DFT results

Task: estimate the r2SCAN result for CrPt<sub>4</sub>CoP (chromium platinum cobalt phosphide) (P4/mmm, tetragonal).
Answer: electronic DOS in a window of about ±0.2 eV centered on the Fermi energy 0.621 states/eV per atom, spin polarization ratio near the Fermi energy 55.95 % and maximum site-projected spin moment 3.085 μB

Q: What does HSE06+D3 give for LaFCl2 (R3m) (+1% uniaxial strain along [1-100])?
A: The V/N is 25 Å³/atom.

Task: estimate the r2SCAN+D3(BJ) result for C<sub>28</sub>H<sub>10</sub>F<sub>8</sub>Se<sub>4</sub> (P2<sub>1</sub>/c, monoclinic).
Answer: V/N 12 Å³/atom

Task: estimate the TM result for Au8Zn3 (C2/m).
Answer: electronic DOS in a window of about ±0.4 eV centered on the Fermi energy 0.262 states/eV per atom

Task: estimate the LDA result for intermetallic Mg<sub>2</sub>ZnAl (Amm2, orthorhombic).
Answer: calculated bandgap energy 0.0 eV

Q: What does HSE06 give for ZnAs2 (P-3m1)?
A: The calculated bandgap energy is 0.0 eV.
Measurements on ZnAs2 (P21/c) find a band gap of 0.92 eV.

Q: What does PBEsol give for Al2Sc3Ga2N7 (I4mm)?
A: The calculated minimum direct band gap is 0.237 eV.

Q: What does SCAN+rVV10 give for UNi<sub>2</sub>Ge<sub>2</sub> (uranium nickel germanide) (I4/mmm, tetragonal) ((100) plane strained biaxially by +3%)?
A: The calculated bandgap energy is 0.0 eV.
In the lab, unstrained UNi2Ge2 (ThCr2Si2 type, I4/mmm) shows a band gap of 0 eV (a metal, no gap).